formula  space group  system  functional  remark  result  measured
AsCuO4  No. 12  -  r²SCAN+rVV10 and r²SCAN  -  dimensionless Fröhlich hole–phonon coupling constant 2.21; polaron binding energy Ep (holes) 146 meV; polaron-renormalized hole effective mass 6.2 m₀; average energy of the polar longitudinal-optic modes 64 meV  -
Ba2SrBi2 intermetallic  No. 36  hole-type charge carriers  r²SCAN + SOC  The undoped crystal's own electrons and holes change the coefficient by 10 μV/K or more up to 10¹⁹ per cm³ at 900 K, and the second set's often at heavier doping and lower temperature too. Those values hang on the gap, and on giving electrons and holes the same relaxation time. r2SCAN usually makes a gap too narrow. HSE06 gives these bands a gap of 0.88 eV  thermopower S with 1e+18 carriers/cm³ at 600 K 560 μV/K; thermopower S with 1e+19 carriers/cm³ at 600 K 366 μV/K; thermopower S with 1e+20 carriers/cm³ at 600 K 178 μV/K; thermopower S with 1e+21 carriers/cm³ at 600 K 60 μV/K  -
O1-nickel(IV) oxide  No. 164  calculated at 600 K  r²SCAN+U+rVV10  -  phonon frequency below which 50% of the heat is carried for a grain size of 100 nm 203 1/cm; phonon frequency below which 90% of the heat is carried for a grain size of 100 nm 383 1/cm  -
γ-Ca2SiO4  Pnma  electrons  HSE06 + SOC  -  thermopower S with 1e+18 carriers/cm³ at 600 K -507 μV/K; thermopower S with 1e+19 carriers/cm³ at 600 K -311 μV/K; thermopower S with 1e+20 carriers/cm³ at 600 K -135 μV/K  -
Zn3TeS2  Cc  -  DFT-r2SCAN  -  largest squared electromechanical coupling factor for thickness-shear vibration 0.0 %; highest transverse thin-film piezoelectric coefficient e31,f 0.02 C/m2; largest piezoelectric energy harvesting (PEH) figure of merit 0 GPa  -
Ca3Mn2O7 (calcium manganese oxide)  No. 139  -  r²SCAN+U and PBEsol+U  -  frequency ω of the strongest infrared-active mode 607 1/cm; integrated intensity of the strongest infrared absorption band 7051 km/mol; total infrared absorption intensity 19643 km/mol; highest infrared-active longitudinal optical mode frequency 805 1/cm  -
CsHNaP  No. 156  -  r²SCAN+rVV10  -  maximum phonon wavenumber 2255 1/cm; highest long-wavelength LO phonon frequency ωLO 2244 1/cm; centroid of the phonon DOS 339 1/cm; Debye temperature θD from the average phonon frequency 651 K; widest phononic band gap 1786 1/cm; zero-point energy 63.1 meV per atom  -
Na5InS4 (sodium indium sulfide)  No. 11  calculated at 300 K  DFT-r2SCAN  -  lattice thermal conductivity along the a axis within a single 100 nm grain 0.79 W/m-K; κL along b in a single 100 nm grain 0.89 W/m-K; lattice thermal conductivity along the c axis within a single 100 nm grain 0.80 W/m-K  -
Ca2Zn2P3 (calcium zinc phosphide)  No. 12  calculated at 600 K  DFT-r2SCAN  -  median MFP of heat-carrying phonons 15 nm; median group velocity vg of the heat carriers 3.0 km/s; median lifetime of heat-carrying phonons 4.4 ps  -
rock-salt yttrium monobismuthide  No. 225  -  r²SCAN + SOC  The undoped crystal's own electrons and holes change the coefficient by 10 μV/K or more up to 10²¹ per cm³ at 300 K, up to 10²¹ at 600 K and up to 10²¹ at 900 K, and the second set's often at heavier doping and lower temperature too. Those values, of which some even have their sign reversed, hang on the overlap, and on giving electrons and holes the same relaxation time. r2SCAN can close a real gap. HSE06 gives these bands no gap  thermoelectric power of the undoped crystal at 300 K -7 μV/K; thermoelectric power of the undoped crystal at 600 K -13 μV/K; thermoelectric power of the undoped crystal at 900 K -19 μV/K  -
defect chalcopyrite mercury gallium telluride  -  -  HSE06 + SOC  -  number density of carriers of each sign without doping at 600 K 9.5e+13 cm⁻³; number density of carriers of each sign without doping at 900 K 1.4e+16 cm⁻³  -
orthorhombic B3Ni4  -  calculated at 600 K  DFT-r2SCAN  -  median MFP of heat-carrying phonons 14 nm; median group velocity vg of the heat carriers 3.5 km/s; median lifetime of heat-carrying phonons 3.8 ps  -
BaCa2O3  P-3m1  -  DFT-r2SCAN  without LO-TO splitting  ω_max(Γ) 490 1/cm  -
potassamide (KNH2)  No. 11  -  r²SCAN+rVV10  -  vibrational free energy F_vib at T = 50 K 164 meV per atom; vibrational free energy F_vib at T = 100 K 162 meV per atom; vibrational free energy F_vib at T = 200 K 151 meV per atom; vibrational free energy F_vib at T = 298 K 133 meV per atom; vibrational free energy F_vib at T = 600 K 47 meV per atom; vibrational free energy F_vib at T = 1000 K -111 meV per atom  -
MgZrPt2Sb2 (magnesium zirconium platinum antimonide)  No. 122  hole-type charge carriers  HSE06 + SOC  -  maximum S²σ/τ at 300 K for abs(S) ≥ 100 μV/K 2.7 ×10¹⁰ W/(m K² s); maximum S²σ/τ at 600 K for abs(S) ≥ 100 μV/K 14 ×10¹⁰ W/(m K² s)  -
barium nickel tetrafluoride (BaNiF4)  No. 36  calculated at 300 K  r²SCAN+U  -  phonon frequency below which 50% of the heat is carried for a grain size of 100 nm 50 1/cm; phonon frequency below which 90% of the heat is carried for a grain size of 100 nm 231 1/cm  -
Ag2CdSe2SiTe2  No. 5  free carriers (electrons)  r²SCAN + SOC  The undoped crystal's own electrons and holes change the coefficient by 10 μV/K or more up to 10¹⁸ per cm³ at 900 K, and the second set's often at heavier doping and lower temperature too. Those values hang on the gap, and on giving electrons and holes the same relaxation time. r2SCAN usually makes a gap too narrow. HSE06 gives these bands a gap of 1.18 eV  maximum S²σ/τ at 300 K for abs(S) ≥ 100 μV/K 1.3 ×10¹⁰ W/(m K² s); maximum S²σ/τ at 600 K for abs(S) ≥ 100 μV/K 3.6 ×10¹⁰ W/(m K² s)  -
Sr2Bi2O2S3  C2/m  holes  r²SCAN + SOC  -  thermopower S with 1e+18 carriers/cm³ at 300 K 446 μV/K; thermopower S with 1e+19 carriers/cm³ at 300 K 254 μV/K; thermopower S with 1e+20 carriers/cm³ at 300 K 109 μV/K; thermopower S with 1e+21 carriers/cm³ at 300 K 41 μV/K  -
Sc2SiTe  R-3m  -  DFT-r2SCAN  -  Drude plasma frequency 2.4 eV; r.m.s. band velocity at the Fermi level 0.58 ×10⁶ m/s; N_↑(EF) + N_↓(EF) 0.15 per eV per atom; λe-ph 0.11; transport EPC parameter 0.11; phonon energy at which the cumulative transport electron-phonon coupling reaches half its total 28 meV  -
ClLuO4W  No. 2  -  DFT-r2SCAN  -  nearest-neighbour W–O distance 1.76 angstrom; nearest-neighbour Lu–O distance 2.21 angstrom; nearest-neighbour Lu–Cl distance 2.68 angstrom  -
thallium bismuth disulfide (TlBiS2)  No. 166  calculated at 300 K  r²SCAN+rVV10  -  frequency ω at which the normalized cumulative κL reaches 50% 36 1/cm; frequency ω at which the normalized cumulative κL reaches 90% 161 1/cm  -
zirconium oxide (ZrO2)  No. 29  -  DFT-r2SCAN  signs depend on the cell's orientation  electronic contribution to the Pockels coefficient r13 0.95 pm/V; electronic contribution to the Pockels coefficient r33 -1.59 pm/V; electronic contribution to the Pockels coefficient r23 0.48 pm/V; electronic contribution to the Pockels coefficient r51 0.94 pm/V; electronic contribution to the Pockels coefficient r42 0.51 pm/V  -
Ba3LaTa3O12 (barium lanthanum tantalum oxide)  No. 160  -  DFT-r2SCAN  -  n (E ⊥ c) 2.189; refractive index nc (E ∥ c) 2.125  Ba3LaTa3O12 (phase not stated): refractive index 2.021 (at 589 nm, least principal value), refractive index 2.161 (at 589 nm, middle principal value)
vanadium(II) selenide (VSe)  No. 194  calculated at 300 K  DFT-r2SCAN  -  median MFP of heat-carrying phonons 24 nm; median group velocity vg of the heat carriers 2.6 km/s; median lifetime of heat-carrying phonons 8.5 ps  -
zinc-blende mercuric telluride  -  -  r²SCAN+rVV10  -  averaged Hg self-IFC 61 N/m; averaged Te self-IFC 102 N/m  -
Zn3Sb2  C2/m  holes  r²SCAN + SOC  The undoped crystal's own electrons and holes change the coefficient by 10 μV/K or more up to 10²⁰ per cm³ at 300 K, up to 10²⁰ at 600 K and up to 10²⁰ at 900 K, and the second set's often at heavier doping and lower temperature too. Those values, of which some even have their sign reversed, hang on the overlap, and on giving electrons and holes the same relaxation time. r2SCAN can close a real gap. HSE06 gives these bands no gap  thermopower S with 1e+18 carriers/cm³ at 900 K -41 μV/K; thermopower S with 1e+19 carriers/cm³ at 900 K -36 μV/K; thermopower S with 1e+20 carriers/cm³ at 900 K 17 μV/K; thermopower S with 1e+21 carriers/cm³ at 900 K 71 μV/K  -
Gd2GeO5  P21/c  at 300 K  DFT-r2SCAN  -  size of cubic forces relative to harmonic forces in per cent for classical thermal motion 15; percentage of the inverse lifetime of heat-carrying phonons due to four-phonon collisions 10; 100 × κC/(κP + κC) 22  -
NiSn(BO3)2  R-3  -  r²SCAN+U and HSE06  -  highest infrared-active longitudinal optical mode frequency 1406 1/cm  -
BWO (Bi2WO6)  No. 12  hole-type charge carriers  r²SCAN + SOC  -  thermopower S with 1e+18 carriers/cm³ at 900 K 774 μV/K; thermopower S with 1e+19 carriers/cm³ at 900 K 576 μV/K; thermopower S with 1e+20 carriers/cm³ at 900 K 377 μV/K; thermopower S with 1e+21 carriers/cm³ at 900 K 183 μV/K  -
orthorhombic chromium(III) molybdate  No. 60  -  r²SCAN+U and HSE06  -  ε∞ 3.59; vibrational part of the static dielectric constant 3.19; optical index n 1.89; optical anisotropy Δn 0.042; optical reflectivity at photon energies below Eg 0.095; electronic polarizability volume 30.2 Å³ per formula unit  -
ClDyH2O2  No. 11  hole-type charge carriers  r²SCAN + SOC  -  thermopower S with 1e+18 carriers/cm³ at 900 K 768 μV/K; thermopower S with 1e+19 carriers/cm³ at 900 K 570 μV/K; thermopower S with 1e+20 carriers/cm³ at 900 K 374 μV/K; thermopower S with 1e+21 carriers/cm³ at 900 K 193 μV/K  -
BaF4 (barium fluoride)  No. 11  hole-type charge carriers  r²SCAN + SOC  -  peak τ-scaled power factor σS²/τ at 300 K 79 ×10¹⁰ W/(m K² s); peak τ-scaled power factor σS²/τ at 600 K 100 ×10¹⁰ W/(m K² s); peak τ-scaled power factor σS²/τ at 900 K 100 ×10¹⁰ W/(m K² s)  -